Calculated properties

transition-state theory on r2SCAN+rVV10 gives H2 adsorbed on methylated amorphous SiO2 (a model of SiOCH), with 2.8 Si-CH3 and 1.4 OH per nm², carrying the product of O-H* + Ru(EtCp)(dmpd) → O-Ru(EtCp)* + Hdmpd (1.45 nm² surface unit cell, gas-phase pressure of 10 Pa) (remark: not checked against measurements; one patch of a glass that a learned potential made; the precursor's own reaction is doubtful; the slab may have a lower form) a log10 of the equilibrium site occupancy (fraction of sites) by the intact molecule at 250 °C, neglecting reactions of -6.1.

transition-state theory on optB88-vdW//r2SCAN+rVV10 predicts that tricarbonyl(1,3-cyclohexadiene)ruthenium adsorbed on a full inhibitor layer of aniline (bound by aniline → C6H6N* + ½ H2; 1.9 per nm²), less one molecule per cell, on bare Ru(0001) (1.57 nm² cell, gas at 10 Pa) (remark: not checked against measurements; with estimated vibrations) has a log10 of the equilibrium site occupancy (fraction of sites) by the intact molecule at 250 °C, neglecting reactions of 0.0.